| Formula | Space group | Method | DD-r²SCANH direct–fundamental gap difference Eg,dir − Eg [eV] |
|---|---|---|---|
| rhombohedral Ca3Al6(BO3)8 | #146 | DD-r2SCANH | 0.07 |